Relaxed structures from a DFT study of the reaction Si-C + H2S → Si-SH + H-C of one molecule with one Si-C bond in organosilicate glass (SiCOH) with CH2 as a quarter of its bridges (modelled as Si32C16O48H32)

They can include metastable forms, forms that only their symmetry keeps from distorting, and reference structures, such as a clean host or a free molecule. Many lattices were held, and may come from another functional. Learned potentials proposed many of the starting structures, and made any amorphous part.

A cell of the film with the gas or its products, at a minimum along the reaction's path (16 C, 34 H, 48 O, 1 S and 32 Si atoms), relaxed in r2SCAN+rVV10:
131
Lattice="11.7516 0.0653 0.281 0.067 12.158 -0.0849 0.2799 -0.0834 11.991" pbc="T T T"
H 5.148 3.299 0.116
H 4.789 7.987 0.111
C 4.546 11.615 0.141
H 5.159 0.316 0.292
Si 2.796 6.578 0.51
O 1.992 0.619 0.614
C 4.568 7.071 0.676
Si 8.147 7.201 0.725
C 5.249 4.065 0.898
O 7.255 10.399 0.873
Si 1.702 2.153 1.037
O 1.718 7.649 1.122
O 0.157 10.86 1.115
O 2.68 5.218 1.425
H 6.104 3.767 1.52
O 9.432 6.614 1.519
Si 10.303 11.122 1.548
H 4.75 7.283 1.734
H 9.373 1.268 1.809
O 0.287 2.196 1.784
O 7.176 7.959 1.808
Si 4.224 10.986 1.856
O 2.909 2.683 1.982
Si 3.725 4.093 1.961
O 2.694 10.492 1.979
Si 6.744 9.489 2.119
O 5.155 9.69 2.236
O 9.772 9.827 2.414
Si 1.148 10.704 2.419
C 9.828 0.554 2.509
Si 1.149 7.762 2.645
Si 10.04 6.484 3.032
O 4.569 12.123 2.962
O 11.619 6.851 3.062
O 0.709 9.265 3.059
H 9.074 0.344 3.28
Si 11.334 1.374 3.271
O 4.172 4.406 3.498
O 9.857 4.928 3.489
O 7.454 9.869 3.531
C 0.77 -0.015 3.613
O 2.372 7.36 3.627
Si 9.017 9.413 3.795
H 1.717 0.478 3.872
C 9.126 7.61 4.184
H 8.097 7.232 4.267
H 0.442 11.778 4.487
Si 4.628 0.452 4.581
O 4.202 2.021 4.615
H 0.425 2.77 4.576
C 11.122 2.555 4.692
Si 4.72 3.531 4.746
H 4.987 6.715 4.666
O 6.349 3.549 4.78
H 7.076 0.699 4.857
Si 10.154 4.113 4.872
O 9.57 10.307 5.034
Si 2.636 7.054 5.193
H 9.601 7.478 5.166
H 6.553 11.282 5.296
C 6.266 0.2 5.403
O 3.576 11.844 5.423
O 1.812 5.683 5.503
H 10.853 1.957 5.575
O 8.774 3.753 5.639
C 4.425 6.936 5.585
O 10.953 5.182 5.826
H 4.766 7.913 5.95
Si 7.24 3.784 6.155
O 4.256 4.188 6.153
O 2.008 8.215 6.16
Si 0.553 5.254 6.426
H 7.189 6.255 6.402
Si 10.154 10.104 6.532
O 11.208 8.874 6.56
Si 4.859 5.591 6.782
O 2.072 1.403 6.921
C 6.717 5.407 6.915
O 10.948 11.483 6.894
Si 3.196 0.239 7.009
O 0.923 3.791 6.992
Si 0.721 8.25 7.148
Si 6.184 0.808 7.173
H 7.947 9.327 7.323
C 6.972 2.466 7.449
O 4.592 0.836 7.591
Si 1.012 2.361 7.675
C 0.338 6.539 7.74
C 8.828 9.79 7.786
O 2.709 11.187 7.83
O 11.287 1.739 7.941
H 7.968 2.262 7.874
H 7.049 5.436 7.962
O 6.97 11.915 8.13
O 4.121 5.792 8.229
Si 10.909 0.222 8.338
H 6.398 2.924 8.27
O 1.022 9.246 8.399
H 1.056 6.308 8.539
H 11.087 6.555 8.464
H 9.238 9.039 8.477
Si 8.277 11.245 8.793
S 5.224 8.74 8.864
Si 1.611 10.678 8.918
O 9.43 0.174 8.992
O 0.354 11.728 8.971
O 1.431 2.551 9.212
H 5.874 7.713 9.441
H 5.974 9.659 9.498
O 3.753 3.658 9.785
Si 4.026 5.265 9.764
Si 2.66 2.561 10.238
H 2.572 7.161 10.236
O 3.361 1.1 10.328
O 7.913 10.776 10.314
O 5.504 5.481 10.438
H 8.402 7.97 10.455
H 3.116 9.735 10.514
H 1.746 5.645 10.621
C 2.378 10.548 10.574
C 2.705 6.173 10.704
H 10.002 8.171 11.162
H 1.613 10.23 11.295
Si 3.237 12.018 11.32
C 8.929 8.293 11.364
H 5.353 10.771 11.546
Si 8.588 10.105 11.635
O 2.008 2.961 11.67
Si 5.91 5.599 12.035
O 9.941 10.91 12.043
O 7.515 5.918 12.101

A cell of the film with the gas or its products, at a minimum along the reaction's path (16 C, 34 H, 48 O, 1 S and 32 Si atoms), relaxed in r2SCAN+rVV10:
131
Lattice="11.7516 0.0653 0.281 0.067 12.158 -0.0849 0.2799 -0.0834 11.991" pbc="T T T"
C 4.552 11.641 0.147
O 9.541 11.201 0.172
H 5.189 0.325 0.268
Si 2.662 6.598 0.525
C 4.399 7.204 0.529
O 2.119 0.717 0.636
Si 7.974 7.275 0.7
C 5.205 4.222 0.837
O 7.172 10.475 0.967
Si 1.833 2.244 1.085
O 1.577 7.688 1.082
H 6.138 3.964 1.356
O 11.837 11.035 1.403
O 2.701 5.332 1.577
O 9.115 6.501 1.552
H 4.639 7.47 1.562
Si 10.24 11.272 1.643
O 0.363 2.221 1.709
O 6.981 8.004 1.783
Si 4.158 11.118 1.89
H 9.347 1.426 2.012
O 2.638 10.568 1.966
O 2.964 2.807 2.116
Si 3.796 4.22 2.054
Si 6.625 9.538 2.17
O 5.055 9.819 2.338
Si 1.091 10.746 2.406
O 9.697 9.964 2.492
Si 0.934 7.789 2.567
C 9.868 0.706 2.654
O 11.38 6.923 2.878
Si 9.834 6.471 3.017
O 0.608 9.306 3.006
O 4.388 0.158 3.053
Si 11.471 1.461 3.271
H 9.208 0.499 3.508
O 9.805 4.923 3.526
C 0.759 -0.014 3.637
O 4.398 4.533 3.55
O 2.044 7.268 3.605
O 7.352 9.847 3.58
Si 8.924 9.463 3.837
H 1.71 0.362 4.025
H 0.816 3.099 4.199
C 9.046 7.647 4.208
H 8.025 7.313 4.442
H 0.282 11.789 4.442
Si 4.615 0.625 4.597
C 11.557 2.748 4.595
H 4.698 6.742 4.57
O 4.609 2.253 4.753
Si 10.292 4.034 4.807
H 7.056 0.291 4.95
Si 5.037 3.808 4.864
O 6.652 3.971 4.96
H 9.63 7.528 5.133
O 9.386 10.372 5.1
Si 2.367 7.085 5.162
O 9.037 3.163 5.377
C 4.154 7.124 5.44
H 6.166 11.069 5.395
C 6.126 0.008 5.459
O 3.337 0.055 5.458
H 11.527 2.226 5.561
O 1.672 5.687 5.633
H 4.435 8.168 5.609
O 10.835 5.151 5.889
O 1.787 8.27 6.116
Si 7.69 3.586 6.197
O 4.564 4.53 6.253
Si 0.38 5.324 6.554
O 11.066 9 6.575
Si 9.995 10.209 6.586
Si 4.585 6.059 6.867
O 10.777 11.601 6.919
Si 3.073 0.441 7.016
H 8.625 5.804 7.043
O 2.012 1.665 7.056
Si 6.093 0.721 7.185
Si 0.556 8.353 7.165
O 0.748 3.958 7.325
C 6.948 2.344 7.365
C 8.323 4.832 7.427
S 6.273 7.189 7.532
H 7.883 9.324 7.474
O 4.512 0.873 7.619
O 2.515 11.345 7.732
H 9.219 4.327 7.818
Si 0.867 2.469 7.863
H 6.228 2.964 7.928
C 8.749 9.848 7.896
O 11.165 1.823 8.003
H 7.765 2.171 8.084
C 11.844 6.743 8.06
O 3.643 5.957 8.199
O 6.824 11.879 8.217
H 7.643 4.965 8.267
Si 10.755 0.307 8.382
H 10.803 6.733 8.406
O 0.952 9.339 8.395
H 0.723 6.439 8.645
H 9.238 9.131 8.57
H 6.445 6.628 8.742
Si 1.504 10.796 8.886
Si 8.158 11.282 8.892
O 9.28 0.259 9.047
O 11.954 11.846 9.28
O 1.242 2.485 9.43
O 3.578 3.705 9.573
Si 3.741 5.322 9.696
Si 2.625 2.597 10.248
O 3.386 1.166 10.305
O 5.245 5.555 10.315
H 2.185 7.06 10.33
H 3.099 9.846 10.392
O 7.831 10.839 10.419
H 8.671 8.116 10.502
C 2.362 10.656 10.512
H 1.525 5.487 10.777
C 2.445 6.086 10.775
H 1.634 10.294 11.252
Si 3.274 12.084 11.296
H 10.075 8.346 11.54
C 8.98 8.428 11.508
H 5.354 10.756 11.608
O 2.216 3.08 11.741
Si 8.528 10.222 11.746
Si 5.741 5.741 11.884
O 7.331 6.131 11.867
H 4.827 8.013 11.897
H 5.32 3.347 12.082

A cell of the film after the reaction (16 C, 34 H, 48 O, 1 S and 32 Si atoms), relaxed in r2SCAN+rVV10:
131
Lattice="11.7516 0.0653 0.281 0.067 12.158 -0.0849 0.2799 -0.0834 11.991" pbc="T T T"
H 4.996 3.429 0.098
C 4.548 11.648 0.136
O 9.55 11.177 0.166
H 5.185 0.332 0.255
Si 2.651 6.598 0.546
O 2.115 0.719 0.631
C 4.392 7.197 0.566
Si 7.973 7.282 0.708
C 5.175 4.209 0.852
O 7.17 10.486 0.962
Si 1.817 2.243 1.079
O 1.561 7.689 1.091
H 6.104 3.929 1.366
O 11.836 11.034 1.402
O 2.676 5.331 1.598
O 9.147 6.549 1.55
H 4.626 7.458 1.602
Si 10.238 11.26 1.642
O 0.337 2.216 1.683
O 6.983 8.017 1.79
Si 4.156 11.127 1.881
H 9.33 1.411 2.005
O 2.638 10.571 1.955
O 2.93 2.806 2.13
Si 3.769 4.216 2.072
Si 6.626 9.552 2.169
O 5.056 9.833 2.334
Si 1.095 10.758 2.403
O 9.7 9.956 2.5
C 9.857 0.695 2.648
Si 0.942 7.807 2.586
O 11.393 6.934 2.935
O 4.381 0.172 3.041
Si 9.84 6.49 3.028
O 0.609 9.325 3.016
Si 11.456 1.462 3.256
H 9.199 0.485 3.504
O 9.794 4.935 3.514
C 0.769 0.007 3.622
O 4.377 4.532 3.566
O 2.083 7.314 3.606
O 7.351 9.866 3.579
Si 8.918 9.467 3.845
H 1.723 0.404 3.978
H 0.801 3.109 4.17
C 9.027 7.652 4.215
H 8 7.316 4.419
H 0.321 11.815 4.446
Si 4.612 0.626 4.588
C 11.543 2.755 4.573
H 4.722 6.736 4.594
O 4.596 2.253 4.76
Si 10.28 4.041 4.792
H 7.054 0.335 4.923
Si 5.019 3.808 4.88
O 6.632 3.984 4.983
O 9.377 10.373 5.111
Si 2.387 7.1 5.164
H 9.587 7.525 5.153
H 6.201 11.082 5.35
C 6.134 0.02 5.433
O 9.022 3.171 5.358
O 3.342 0.041 5.451
H 11.522 2.237 5.541
C 4.172 7.122 5.459
O 1.668 5.704 5.602
H 4.463 8.162 5.633
O 10.831 5.153 5.874
O 1.813 8.276 6.133
Si 7.686 3.585 6.202
O 4.535 4.521 6.27
Si 0.385 5.326 6.528
O 11.084 8.995 6.548
Si 10.013 10.204 6.586
Si 4.587 6.049 6.886
O 10.799 11.596 6.914
Si 3.082 0.422 7.012
O 2.029 1.653 7.059
H 8.653 5.781 7.07
Si 6.102 0.708 7.168
Si 0.563 8.352 7.159
O 0.771 3.954 7.279
C 6.945 2.336 7.364
C 8.347 4.805 7.443
H 7.939 9.275 7.527
O 4.524 0.842 7.615
S 6.296 7.142 7.554
O 2.518 11.326 7.724
Si 0.881 2.475 7.845
H 9.244 4.285 7.811
H 6.218 2.952 7.922
C 8.793 9.838 7.92
O 11.178 1.828 7.986
C 11.853 6.737 8.046
H 7.756 2.166 8.089
O 3.646 5.963 8.22
O 6.849 11.855 8.18
H 7.682 4.931 8.296
Si 10.768 0.314 8.37
H 10.814 6.723 8.398
O 0.93 9.342 8.396
H 0.737 6.428 8.626
H 9.316 9.156 8.607
H 6.447 6.572 8.763
Si 1.503 10.794 8.882
Si 8.178 11.282 8.883
O 9.292 0.268 9.031
O 11.967 11.862 9.275
O 1.246 2.521 9.414
O 3.597 3.709 9.59
Si 3.746 5.327 9.717
Si 2.624 2.604 10.244
O 3.369 1.165 10.292
O 5.247 5.567 10.343
H 2.189 7.063 10.345
H 3.095 9.842 10.395
O 7.835 10.867 10.415
H 8.554 8.121 10.492
C 2.357 10.652 10.509
H 1.524 5.49 10.788
C 2.445 6.088 10.792
H 1.627 10.293 11.249
Si 3.267 12.085 11.289
H 10.025 8.32 11.439
C 8.933 8.424 11.477
H 5.35 10.761 11.598
O 2.212 3.08 11.738
Si 8.52 10.224 11.736
Si 5.734 5.734 11.918
O 7.328 6.107 11.917
H 4.823 8.009 11.94

A cell of the film with the gas or its products, at a minimum along the reaction's path (16 C, 34 H, 48 O, 1 S and 32 Si atoms), relaxed in r2SCAN+rVV10:
131
Lattice="11.7516 0.0653 0.281 0.067 12.158 -0.0849 0.2799 -0.0834 11.991" pbc="T T T"
H 4.81 7.962 0.125
C 4.556 11.62 0.148
H 5.129 3.276 0.169
O 7.236 5.959 0.174
H 5.17 0.32 0.303
Si 2.805 6.577 0.542
O 1.999 0.627 0.625
C 4.579 7.058 0.704
Si 8.141 7.182 0.749
C 5.234 4.044 0.949
O 7.262 10.389 0.878
Si 1.695 2.157 1.051
O 0.163 10.844 1.112
O 1.73 7.652 1.154
O 2.676 5.222 1.464
O 9.442 6.621 1.536
Si 10.307 11.094 1.542
H 6.085 3.743 1.573
H 9.37 1.24 1.788
O 0.264 2.189 1.768
H 4.765 7.278 1.76
O 7.178 7.955 1.831
Si 4.228 10.989 1.861
O 2.875 2.688 2.028
Si 3.708 4.089 2.005
O 2.699 10.486 1.974
Si 6.752 9.488 2.131
O 5.165 9.702 2.256
O 9.785 9.805 2.422
Si 1.155 10.702 2.417
C 9.822 0.531 2.494
Si 1.154 7.765 2.674
Si 10.046 6.482 3.049
O 4.547 12.133 2.97
O 11.625 6.853 3.089
O 0.716 9.271 3.077
H 9.063 0.321 3.26
Si 11.321 1.363 3.259
O 4.149 4.399 3.546
O 9.864 4.924 3.499
O 7.47 9.873 3.539
C 0.773 -0.011 3.601
O 2.369 7.374 3.669
Si 9.028 9.404 3.806
H 1.716 0.493 3.851
C 9.126 7.602 4.202
H 8.097 7.225 4.278
H 0.453 11.784 4.48
Si 4.613 0.445 4.593
H 0.421 2.75 4.566
O 4.187 2.013 4.655
C 11.115 2.539 4.686
H 4.984 6.628 4.663
H 7.06 0.697 4.847
Si 4.708 3.523 4.787
O 6.337 3.538 4.807
Si 10.154 4.1 4.877
O 9.594 10.293 5.043
Si 2.656 7.036 5.223
H 9.596 7.468 5.186
H 6.552 11.272 5.276
C 6.259 0.188 5.397
O 3.568 11.831 5.438
O 1.817 5.674 5.524
H 10.85 1.938 5.568
O 8.773 3.738 5.641
C 4.45 6.899 5.585
O 10.957 5.162 5.838
H 4.826 7.881 5.896
Si 7.245 3.764 6.173
O 4.259 4.176 6.203
O 2.068 8.186 6.235
Si 0.554 5.24 6.441
H 7.21 6.232 6.438
Si 10.188 10.086 6.536
O 11.262 8.87 6.553
Si 4.879 5.581 6.816
C 6.734 5.383 6.947
O 10.973 11.469 6.902
Si 3.199 0.222 7.027
O 2.09 1.401 6.961
O 0.929 3.779 7.009
Si 6.195 0.779 7.171
Si 0.743 8.233 7.177
H 8.003 9.262 7.345
C 6.982 2.434 7.46
O 4.607 0.786 7.612
Si 1.014 2.352 7.7
C 0.333 6.524 7.757
C 8.872 9.756 7.798
O 2.7 11.166 7.839
O 11.293 1.725 7.948
H 7.979 2.228 7.88
H 7.062 5.41 7.994
H 4.157 8.751 8.124
O 6.986 11.868 8.108
Si 10.913 0.208 8.344
H 6.411 2.889 8.285
O 4.144 5.82 8.259
O 1.032 9.226 8.435
H 11.075 6.548 8.465
H 9.3 9.026 8.501
H 1.036 6.282 8.565
H 5.34 10.15 8.77
Si 8.29 11.209 8.792
S 5.277 8.809 8.867
Si 1.607 10.671 8.943
O 9.43 0.155 8.986
O 0.349 11.714 8.991
O 1.41 2.543 9.243
O 3.735 3.667 9.768
Si 4.04 5.27 9.788
Si 2.658 2.568 10.249
O 3.363 1.107 10.335
H 2.586 7.17 10.272
O 7.918 10.75 10.31
O 5.509 5.436 10.481
H 8.308 7.939 10.483
H 3.128 9.742 10.54
H 1.758 5.653 10.642
C 2.386 10.552 10.592
C 2.719 6.178 10.732
H 9.948 8.112 11.111
H 1.624 10.238 11.318
Si 3.246 12.027 11.332
C 8.888 8.257 11.361
H 5.36 10.778 11.547
Si 8.582 10.073 11.631
O 2.029 2.973 11.689
O 9.949 10.86 12.038
Si 5.91 5.572 12.075

A cell of the film with the gas or its products, at a minimum along the reaction's path (16 C, 34 H, 48 O, 1 S and 32 Si atoms), relaxed in r2SCAN+rVV10:
131
Lattice="11.7516 0.0653 0.281 0.067 12.158 -0.0849 0.2799 -0.0834 11.991" pbc="T T T"
O 9.588 11.275 0.22
C 4.443 11.812 0.299
H 4.953 0.585 0.474
C 4.478 7.251 0.502
Si 2.763 6.615 0.551
C 5.414 4.246 0.65
Si 7.969 7.306 0.735
O 1.896 0.683 0.841
O 7.224 10.524 1.001
H 6.336 4.02 1.2
O 1.73 7.665 1.243
O 0.095 10.985 1.238
Si 1.779 2.231 1.309
O 2.881 5.272 1.5
H 4.754 7.531 1.518
O 8.832 6.284 1.641
Si 10.259 11.345 1.703
Si 4.007 4.136 1.843
O 6.969 8.064 1.793
H 9.597 1.562 1.875
O 3.204 2.72 1.915
Si 4.113 11.174 2.01
O 2.616 10.569 2.13
Si 6.656 9.598 2.206
O 0.558 2.36 2.325
O 11.133 7.112 2.394
O 5.093 9.917 2.372
Si 0.766 7.745 2.542
Si 1.06 10.744 2.547
C 9.895 0.813 2.621
O 9.7 10.075 2.588
Si 9.76 6.463 2.961
O 0.608 9.264 3.07
O 4.256 0.175 3.215
H 9.045 0.711 3.311
O 4.688 4.373 3.298
H 4.288 6.576 3.44
Si 11.376 1.465 3.57
O 9.936 4.97 3.585
H 3.88 8.295 3.593
O 7.38 9.86 3.633
O 1.342 6.924 3.783
C 0.712 12.083 3.776
Si 8.952 9.474 3.903
C 4.047 7.364 4.15
C 9.102 7.652 4.218
H 1.579 0.279 4.316
H 8.115 7.322 4.575
Si 4.55 0.653 4.732
Si 5.056 3.73 4.725
H 7.02 0.302 4.813
O 4.365 2.272 4.83
H 4.905 7.517 4.799
H 11.911 11.695 4.892
C 10.973 2.575 5
O 6.648 3.515 4.962
Si 10.251 4.287 5.033
Si 2.449 7.011 4.959
H 9.793 7.529 5.068
H 0.224 2.645 5.155
O 9.453 10.282 5.223
H 6.138 11.094 5.283
C 6.146 0.031 5.416
O 3.415 0.038 5.742
H 10.433 1.996 5.759
O 4.592 4.795 5.845
O 11.253 5.333 5.775
O 2.131 5.626 5.757
O 8.909 4.273 5.958
O 2.145 8.211 6.051
Si 7.496 3.593 6.376
Si 0.742 5.314 6.532
O 11.38 8.958 6.529
H 8.486 1.362 6.574
Si 10.212 10.074 6.64
H 4.523 8.091 6.986
O 10.937 11.502 6.967
C 7.701 1.915 7.118
Si 0.9 8.32 7.1
Si 6.38 0.604 7.171
O 0.868 3.843 7.169
Si 5.106 5.489 7.222
S 5.738 7.539 7.169
Si 3.357 0.47 7.312
O 2.273 1.66 7.451
O 4.861 0.96 7.738
C 6.633 4.577 7.711
H 8.251 8.988 7.674
C 0.466 6.653 7.77
Si 0.975 2.472 7.956
C 9.062 9.643 8.018
O 11.339 1.712 8.061
H 8.105 2.075 8.127
O 2.928 11.355 8.083
O 7.057 11.641 8.123
H 7.335 5.252 8.213
O 3.793 5.444 8.206
O 1.297 9.316 8.324
Si 10.942 0.193 8.435
H 11.188 6.705 8.428
H 6.338 3.843 8.476
H 1.13 6.453 8.618
H 9.657 9.061 8.737
Si 8.361 11.099 8.912
Si 1.743 10.727 9.005
O 0.425 11.694 9.024
O 9.475 0.086 9.119
O 1.142 2.791 9.524
Si 3.776 5.236 9.816
O 3.591 3.647 10.105
O 5.283 5.63 10.279
H 2.353 7.172 10.34
O 7.937 10.71 10.431
O 3.038 1.148 10.475
Si 2.401 2.641 10.51
H 9.237 8.1 10.716
C 2.337 10.558 10.737
H 1.534 5.664 10.768
C 2.505 6.176 10.784
H 3.098 9.766 10.781
H 1.505 10.23 11.374
Si 3.092 12.085 11.501
O 7.377 6.328 11.697
H 5.34 11.028 11.719
H 5.603 3.426 11.833
Si 5.834 5.827 11.803
C 9.216 8.46 11.751
Si 8.62 10.223 11.819
H 4.881 8.051 11.851
O 1.799 3.022 11.96
H 10.253 8.457 12.112

A cell of the film after the reaction (16 C, 34 H, 48 O, 1 S and 32 Si atoms), relaxed in r2SCAN+rVV10:
131
Lattice="11.7516 0.0653 0.281 0.067 12.158 -0.0849 0.2799 -0.0834 11.991" pbc="T T T"
Si 5.631 5.765 0.102
C 4.421 11.694 0.225
H 4.923 0.475 0.35
H 5.51 3.38 0.342
Si 2.739 6.583 0.429
C 4.492 7.167 0.585
Si 8.098 7.325 0.723
O 1.909 0.555 0.836
O 1.585 7.64 0.935
O 7.244 10.525 0.939
C 5.387 4.195 1.064
Si 1.606 2.096 1.242
O 0.134 10.929 1.207
O 2.697 5.229 1.361
O 9.319 6.643 1.527
H 4.641 7.508 1.612
Si 10.281 11.181 1.632
H 6.175 4.093 1.821
O 7.106 8.062 1.803
H 9.465 1.358 1.884
O 2.969 2.711 1.87
Si 3.757 4.133 1.93
Si 4.165 11.103 1.97
O 0.375 2.193 2.245
Si 6.723 9.594 2.168
O 2.667 10.518 2.161
O 5.145 9.84 2.326
Si 1.036 7.741 2.47
O 9.743 9.879 2.483
Si 1.095 10.697 2.523
C 9.801 0.595 2.599
O 11.535 6.819 2.922
Si 9.964 6.473 3.01
O 0.621 9.21 2.999
O 4.414 0.122 3.139
H 8.96 0.409 3.281
O 2.289 7.288 3.353
Si 11.255 1.306 3.542
O 4.153 4.474 3.476
O 9.825 4.905 3.458
O 7.44 9.893 3.596
H 4.822 7.07 3.657
C 0.727 12.029 3.751
Si 9.001 9.435 3.862
H 1.597 0.345 4.161
C 9.123 7.616 4.214
H 8.095 7.251 4.355
Si 4.651 0.63 4.659
C 4.579 7.407 4.667
H 4.751 8.491 4.698
H 0.322 11.569 4.66
H 7.109 0.874 4.814
O 4.279 2.215 4.765
Si 4.777 3.751 4.77
C 10.792 2.438 4.932
O 6.41 3.749 4.878
Si 10.171 4.189 4.886
Si 2.75 7.161 4.891
O 9.515 10.325 5.127
H 9.645 7.477 5.172
H 6.627 11.426 5.199
H 5.293 6.937 5.336
C 6.331 0.337 5.373
O 2.074 5.766 5.401
H 11.738 2.52 5.486
H 10.122 1.9 5.616
O 11.232 5.205 5.599
O 3.663 12.01 5.561
O 8.825 4.213 5.788
O 2.074 8.337 5.817
O 4.293 4.611 6.044
Si 7.309 3.931 6.26
Si 0.785 5.303 6.264
O 11.32 8.988 6.488
Si 10.226 10.173 6.579
H 7.002 6.322 6.663
O 1.084 3.827 6.865
Si 0.898 8.325 6.944
O 10.977 11.594 6.899
H 5.011 8.119 7.125
Si 3.382 0.336 7.189
Si 6.36 0.869 7.168
O 2.264 1.498 7.189
C 6.697 5.411 7.197
Si 4.859 5.408 7.337
C 7.242 2.476 7.424
C 0.525 6.608 7.545
H 8.293 2.195 7.6
H 8.194 9.212 7.613
O 4.805 0.926 7.707
Si 1.164 2.515 7.767
S 4.214 7.384 7.911
C 9.041 9.819 7.958
O 2.954 11.244 7.99
O 7.175 11.925 8.038
O 11.472 1.817 8.066
H 7.147 5.463 8.196
H 11.263 6.638 8.245
O 1.256 9.274 8.217
Si 11.041 0.288 8.371
H 6.896 2.863 8.396
H 1.218 6.392 8.369
O 4.112 4.579 8.504
H 9.601 9.196 8.671
Si 1.751 10.657 8.921
Si 8.419 11.314 8.858
O 0.485 11.695 8.939
O 9.575 0.247 9.066
O 1.549 2.968 9.265
Si 4.01 4.858 10.09
H 2.651 6.93 10.058
O 2.905 0.961 10.399
O 7.947 10.94 10.371
Si 2.411 2.497 10.533
O 5.487 5.346 10.545
H 8.415 8.117 10.485
H 1.703 5.53 10.596
O 3.74 3.393 10.732
C 2.686 6.015 10.661
H 3.041 9.61 10.71
C 2.299 10.419 10.667
H 10.002 8.318 11.228
H 1.439 10.078 11.257
C 8.924 8.434 11.405
Si 3.042 11.936 11.464
H 5.308 10.902 11.645
Si 8.576 10.236 11.694
O 1.486 2.743 11.839
H 4.986 7.937 11.915
O 7.487 6.079 12.031
O 9.943 11.007 12.12

A cell of the film with the gas or its products, at a minimum along the reaction's path (16 C, 34 H, 48 O, 1 S and 32 Si atoms), relaxed in r2SCAN+rVV10:
131
Lattice="12.08 0.0068 0.0927 0.0092 11.5785 -0.2185 0.0942 -0.2168 11.8765" pbc="T T T"
O 8.435 0.574 0.107
O 2.392 2.054 0.303
H 1.298 9.461 0.344
H 10.235 4.003 0.369
C 6.566 5.423 0.398
Si 8.411 5.661 0.607
H 3.799 6.562 0.608
O 11.141 7.968 0.652
Si 1.467 3.229 0.934
Si 3.184 0.792 0.953
O 4.668 1.242 1.355
C 1.411 9.268 1.407
Si 11.302 1.371 1.579
O 7.069 2.178 1.645
H 2.431 8.899 1.567
Si 8.184 0.976 1.671
C 3.94 6.392 1.686
O 0.282 2.558 1.796
O 1.016 6.504 1.768
Si 0.193 7.927 1.751
O 2.295 4.16 1.932
Si 5.467 5.327 1.904
H 6.774 10.62 1.851
O 11.872 11.535 1.926
H 4.168 7.373 2.126
O 5.07 3.762 2.18
O 2.416 0.277 2.286
Si 5.579 2.231 2.297
Si 2.347 5.729 2.321
Si 1.176 10.835 2.318
C 9.709 1.729 2.382
H 9.547 2.813 2.372
C 8.967 5.916 2.373
H 9.363 6.941 2.368
C 7.521 11.143 2.469
H 9.831 5.285 2.616
H 8.32 10.414 2.668
O 6.248 5.892 3.238
H 9.81 1.451 3.441
H 10.614 8.868 3.41
C 11.508 8.236 3.518
H 0.731 4.034 3.838
Si 7.788 5.843 3.788
O 2.312 5.666 3.948
O 1.05 10.553 3.919
C 5.612 1.584 4.026
H 11.19 7.287 3.97
S 11.486 4.08 4.101
H 4.7 10.216 4.085
Si 6.669 0.051 4.292
H 4.591 1.393 4.383
O 2.047 8.211 4.529
Si 0.648 9.097 4.545
H 6.101 9.257 4.511
O 8.053 4.422 4.589
H 7.784 8.18 4.646
H 6.01 2.386 4.663
C 5.611 10.218 4.708
C 8.054 7.197 5.048
H 11.577 4.941 5.125
Si 2.182 6.711 5.146
H 9.147 7.24 5.201
O 7.88 0.342 5.399
O 0.839 6.466 6.039
O 3.458 6.521 6.093
H 0.438 1.873 6.224
Si 8.23 4.126 6.173
C 0.069 9.216 6.296
H 11.126 9.62 6.425
Si 4.989 10.225 6.441
O 7.554 2.698 6.532
H 0.694 3.589 6.491
O 9.808 4.042 6.566
Si 8.249 1.236 6.69
O 3.951 9.004 6.745
Si 7.378 6.899 6.761
H 0.72 9.917 6.835
O 4.185 0.043 6.926
O 9.852 1.459 6.884
O 5.804 7.2 6.925
C 0.317 2.675 6.963
O 7.515 5.289 7.016
Si 0.188 7.546 7.093
Si 4.253 7.459 7.132
Si 10.587 2.849 7.374
O 10.834 6.926 7.556
H 8.515 8.863 7.646
O 6.144 10.119 7.607
O 7.749 0.566 8.055
C 8.252 7.882 8.06
O 2.821 1.812 8.213
Si 3.775 0.535 8.428
O 1.167 7.654 8.375
Si 1.331 2.394 8.47
O 3.745 7.127 8.639
Si 9.718 7.042 8.736
Si 6.707 11.234 8.666
H 7.534 8.066 8.868
H 10.512 10.328 8.926
O 2.919 10.908 8.894
O 10.275 3.129 8.969
H 9.875 0.39 9.091
O 1.611 3.857 9.12
O 9.238 5.565 9.211
H 5.694 1.808 9.302
C 5.318 0.783 9.431
Si 2.354 7.403 9.433
O 0.535 1.387 9.465
C 10.294 11.208 9.547
O 7.549 10.486 9.846
Si 10.132 4.433 9.954
O 10.449 7.844 9.961
O 11.585 5.181 10.077
Si 1.04 4.804 10.286
O 2.555 8.729 10.339
Si 2.406 10.341 10.31
O 1.96 6.142 10.38
Si 11.828 0.324 10.487
H 5.098 0.658 10.497
O 0.845 10.722 10.533
Si 8.921 10.761 10.719
Si 9.995 7.992 11.515
O 3.322 10.97 11.501
H 8.819 3.165 11.589
O 1.013 3.959 11.646
C 9.462 4.055 11.627
O 9.348 9.479 11.644
H 6.47 4.311 11.667
H 6.33 6.06 11.665
O 11.369 1.088 11.838
O 8.833 6.911 11.789
